DFT results

| formula | case | functional | remark | EB(Zn 2p3/2) − EB(substrate Zn 2p3/2) [eV] | Zn 2p3/2 XPS shift due to initial-state effects, measured from the substrate's own peak [eV] |
|---|---|---|---|---|---|
| hydroxylated wz-ZnO(0001) (5.6 μ-OH nm⁻²) | surface Zn atom (bonded to H and 3 O; 1.4 Å below the adsorbate-free surface's top heavy atom) beside reacted B2H6 (rearranged), at a coverage of 0.92/nm² | r2SCAN ΔSCF on r2SCAN+rVV10 geometries | its lab check passed, but had no case like this; the slab has an unscreened polarization field; the slab's own field lowers the top's lines by roughly 0.2 eV against the substrate's; other products may be lower | 0.41 | 0.50 |